DFT results

Task: estimate the r2SCAN+D3(BJ) result for tetragonal ordered TiTa₀.₂₅Nb₀.₇₅Te (I4mm).
Answer: ρ 7.668 g/cc, average nearest-neighbor distance 2.822 angstrom, a 4.893 angstrom, c-axis length 21.01 angstrom, Nb–neighbour distance averaged over the 14 closest atoms 3.069 angstrom and Ta–neighbour distance averaged over the 14 closest atoms 3.068 angstrom

Q: What does HSE06 give for monoclinic Cl5 F3 H4 Na4 (Cm)?
A: The ρ is 1.868 g/cc, the average nearest-neighbor distance is 1.652 angstrom, the a is 10.82 angstrom, the cell length b is 8.046 angstrom, the c-axis length is 8.542 angstrom and the interaxial angle β in the conventional cell is 127.9 °.

Task: estimate the HSE06 result for monoclinic Cu4 Ge1 S8 Ti1 Zn2 (Pm).
Answer: ρ 4.148 g/cc, average nearest-neighbor distance 2.278 angstrom, a 6.221 angstrom, cell length b 7.509 angstrom, c-axis length 6.529 angstrom and interaxial angle β in the conventional cell 90.18 °

Q: What does r2SCAN+D3(BJ) give for orthorhombic ordered SnTe₁.₅S₀.₅ (Fmm2)?
A: The ρ is 5.283 g/cc, the average nearest-neighbor distance is 2.613 angstrom, the a is 8.255 angstrom, the cell length b is 8.261 angstrom, the c-axis length is 24.05 angstrom and the S–neighbour distance averaged over the 2 closest atoms is 2.455 angstrom.

Q: What does r2SCAN give for monoclinic Fe1 Nb2 Ta1 Zr2 (C2/m)?
A: The ρ is 9.016 g/cc, the average nearest-neighbor distance is 2.746 angstrom, the a is 8.808 angstrom, the cell length b is 5.582 angstrom, the c-axis length is 5.222 angstrom and the interaxial angle β in the conventional cell is 119.8 °.

Q: What does r2SCAN give for triclinic Cu5 Ir4 Ni1 Pt4 (P1)?
A: The ρ is 16.96 g/cc, the average nearest-neighbor distance is 2.599 angstrom, the a is 5.413 angstrom, the cell length b is 5.867 angstrom, the c-axis length is 7.042 angstrom and the Cu–neighbour distance averaged over the 12 closest atoms is 2.666 angstrom.

Q: What does HSE06 give for monoclinic ordered Ag₂CdSn₀.₅Ge₀.₅S₄ (Pm)?
A: The ρ is 4.767 g/cc, the average nearest-neighbor distance is 2.401 angstrom, the a is 6.716 angstrom, the cell length b is 7.963 angstrom, the c-axis length is 7.191 angstrom and the interaxial angle β in the conventional cell is 90.22 °.

Task: estimate the HSE06 result for Ga2Se2S3 (Cm).
Answer: ρ 3.943 g/cc, a 10.22 angstrom, cell length b 6.255 angstrom, c-axis length 7.205 angstrom, interaxial angle β in the conventional cell 134.0 ° and Se–neighbour distance averaged over the 3 closest atoms 2.497 angstrom

Q: What does r2SCAN give for orthorhombic Ag1 Ba1 Pb1 Zn2 (Imm2)?
A: The ρ is 7.651 g/cc, the average nearest-neighbor distance is 2.862 angstrom and the Pb–neighbour distance averaged over the 5 closest atoms is 2.854 angstrom.

Task: estimate the HSE06 result for rhombohedral In1 Na4 Rh3 Se8 (R-3m).
Answer: ρ 5.604 g/cc, average nearest-neighbor distance 2.656 angstrom, a 7.629 angstrom, c-axis length 20.24 angstrom, Rh–neighbour distance averaged over the 6 closest atoms 2.524 angstrom and In–neighbour distance averaged over the 6 closest atoms 2.702 angstrom

Q: What does r2SCAN give for hexagonal La1 Ni4 Sc1 (P6/mmm)?
A: The ρ is 6.880 g/cc, the average nearest-neighbor distance is 2.517 angstrom, the a is 3.982 angstrom, the c-axis length is 7.358 angstrom and the Ni–neighbour distance averaged over the 7 closest atoms is 2.615 angstrom.

Q: What does r2SCAN give for orthorhombic Rb2 S1 Se2 (Cmc2₁)?
A: The ρ is 3.531 g/cc, the average nearest-neighbor distance is 2.685 angstrom, the a is 7.746 angstrom, the cell length b is 11.16 angstrom, the c-axis length is 7.852 angstrom and the S–neighbour distance averaged over the 2 closest atoms is 2.247 angstrom.

Q: What does r2SCAN give for monoclinic ordered Hf₃.₅Zr₀.₅SiC₂ (Cm)?
A: The ρ is 11.04 g/cc, the average nearest-neighbor distance is 2.334 angstrom, the a is 11.12 angstrom, the cell length b is 3.381 angstrom, the interaxial angle β in the conventional cell is 90.02 ° and the Zr–neighbour distance averaged over the 2 closest atoms is 2.295 angstrom.

Q: What does r2SCAN give for RhPt2Ni5 (I4/mmm)?
A: The ρ is 13.19 g/cc, the average nearest-neighbor distance is 2.581 angstrom, the a is 5.260 angstrom, the c-axis length is 7.157 angstrom and the Ni–neighbour distance averaged over the 12 closest atoms is 2.597 angstrom.

Task: estimate the r2SCAN result for monoclinic Mo1 Nb2 Si2 Ti3 (C2).
Answer: ρ 6.400 g/cc, average nearest-neighbor distance 2.559 angstrom, a 7.056 angstrom, cell length b 7.067 angstrom, c-axis length 5.011 angstrom and interaxial angle β in the conventional cell 90.12 °

Q: What does PBEsol give for monoclinic Al2 B1 Ga1 In1 P5 (Cm)?
A: The ρ is 3.433 g/cc, the average nearest-neighbor distance is 2.266 angstrom, the a is 31.50 angstrom, the cell length b is 3.797 angstrom, the c-axis length is 6.554 angstrom and the interaxial angle β in the conventional cell is 94.07 °.

Task: estimate the PBEsol result for monoclinic Ag1 Au3 Hg3 Mg2 (Cm).
Answer: ρ 13.59 g/cc, average nearest-neighbor distance 2.876 angstrom, a 9.510 angstrom, cell length b 4.084 angstrom, c-axis length 8.961 angstrom and interaxial angle β in the conventional cell 108.7 °

Task: estimate the r2SCAN+D3(BJ) result for HfZrCl4Br4 (P2).
Answer: ρ 4.029 g/cc, average nearest-neighbor distance 2.472 angstrom, a 6.194 angstrom, c-axis length 6.310 angstrom, interaxial angle β in the conventional cell 103.7 ° and Hf–neighbour distance averaged over the 6 closest atoms 2.518 angstrom

Task: estimate the r2SCAN result for orthorhombic Ag1 S2 Se1 Ta1 (Cmcm).
Answer: ρ 7.172 g/cc, average nearest-neighbor distance 2.517 angstrom, a 3.436 angstrom, cell length b 14.92 angstrom, c-axis length 7.804 angstrom and S–neighbour distance averaged over the 4 closest atoms 2.633 angstrom

Task: estimate the r2SCAN result for Zr4SeS (C2/m).
Answer: ρ 6.213 g/cc, average nearest-neighbor distance 2.695 angstrom, a 24.96 angstrom, cell length b 3.479 angstrom, c-axis length 6.036 angstrom and interaxial angle β in the conventional cell 103.9 °

Task: estimate the HSE06 result for triclinic ordered Zn₀.₇₅Cd₀.₂₅GeN₂ (P1).
Answer: ρ 6.250 g/cc, average nearest-neighbor distance 1.908 angstrom, a 5.245 angstrom, cell length b 5.500 angstrom, c-axis length 6.551 angstrom and Zn–neighbour distance averaged over the 4 closest atoms 2.068 angstrom

Q: What does r2SCAN give for ZrTa5Ru8Ga2 (P2/m)?
A: The ρ is 13.19 g/cc, the average nearest-neighbor distance is 2.664 angstrom, the a is 7.625 angstrom, the cell length b is 4.401 angstrom, the c-axis length is 7.722 angstrom and the interaxial angle β in the conventional cell is 109.2 °.

Q: What does r2SCAN give for monoclinic Cr3 Cs1 K2 Te6 (C2/m)?
A: The ρ is 5.062 g/cc, the average nearest-neighbor distance is 2.975 angstrom, the a is 7.234 angstrom, the cell length b is 12.53 angstrom, the c-axis length is 8.549 angstrom and the interaxial angle β in the conventional cell is 106.4 °.

Task: estimate the r2SCAN result for Ta4Nb3VW4Mo4 (Amm2).
Answer: ρ 13.67 g/cc, average nearest-neighbor distance 2.760 angstrom, a 6.415 angstrom, cell length b 6.414 angstrom, c-axis length 12.83 angstrom and Nb–neighbour distance averaged over the 8 closest atoms 2.778 angstrom

Q: What does r2SCAN give for HfZrSe3 (R-3)?
A: The ρ is 7.175 g/cc, the average nearest-neighbor distance is 2.708 angstrom, the a is 6.514 angstrom, the Hf–neighbour distance averaged over the 6 closest atoms is 2.709 angstrom and the Zr–neighbour distance averaged over the 6 closest atoms is 2.710 angstrom.

Task: estimate the PBEsol result for triclinic Cd1 Li2 S2 Se1 Si1 Te1 (P1).
Answer: ρ 3.832 g/cc, average nearest-neighbor distance 2.321 angstrom, Se–neighbour distance averaged over the 4 closest atoms 2.509 angstrom and S–neighbour distance averaged over the 4 closest atoms 2.379 angstrom

Task: estimate the r2SCAN result for monoclinic As5 Mg3 Sb1 (Cc).
Answer: ρ 4.613 g/cc, average nearest-neighbor distance 2.566 angstrom, a 8.107 angstrom, cell length b 8.682 angstrom, c-axis length 11.65 angstrom and interaxial angle β in the conventional cell 90.62 °

Task: estimate the r2SCAN result for Pd3NiSiGe3 (Pm).
Answer: ρ 8.560 g/cc, average nearest-neighbor distance 2.427 angstrom, a 5.597 angstrom, cell length b 3.516 angstrom, c-axis length 6.151 angstrom and interaxial angle β in the conventional cell 90.05 °

Task: estimate the r2SCAN result for tetragonal Ag1 B2 Cu1 F10 (P4).
Answer: ρ 3.874 g/cc, average nearest-neighbor distance 1.562 angstrom, a 6.486 angstrom, c-axis length 3.902 angstrom, Ag–neighbour distance averaged over the 2 closest atoms 1.951 angstrom and Cu–neighbour distance averaged over the 2 closest atoms 1.951 angstrom

Q: What does PBEsol give for Au6AgBi5In4 (Fmmm)?
A: The ρ is 12.85 g/cc, the average nearest-neighbor distance is 3.033 angstrom, the a is 9.269 angstrom, the cell length b is 9.383 angstrom, the c-axis length is 16.61 angstrom and the Ag–neighbour distance averaged over the 12 closest atoms is 3.198 angstrom.

Q: What does r2SCAN give for monoclinic Co2 Pt1 Ti1 (P2₁/m)?
A: The ρ is 11.42 g/cc, the average nearest-neighbor distance is 2.456 angstrom, the a is 4.716 angstrom, the cell length b is 4.274 angstrom, the c-axis length is 5.219 angstrom and the interaxial angle β in the conventional cell is 94.00 °.

Task: estimate the PBEsol result for U4ReOsAl6 (P-3m1).
Answer: ρ 11.70 g/cc, average nearest-neighbor distance 2.763 angstrom, a 5.216 angstrom, c-axis length 8.982 angstrom, Os–neighbour distance averaged over the 6 closest atoms 2.691 angstrom and Re–neighbour distance averaged over the 6 closest atoms 2.710 angstrom